Calculated properties

non-crystalline InGaZnO4, Zn atom (bonded to 4 O; 2.98 Å from the defect) at interstitial H (charge -1; as a hydroxyl; nearest metals Ga at 2.5 Å, Ga at 2.5 Å, Zn at 2.6 Å, Zn at 3.0 Å and In at 3.3 Å); HSE06 on r²SCAN geometries (remark: such values missed their lab check; a learned potential made the glass; it may ionize in a larger cell; metals trap two of the electrons, and in HSE06 such forms are almost never as stable as charge +1; includes a lasting rearrangement of the glass); ⁶⁷Zn quadrupole coupling constant (C_Q) 16.8 MHz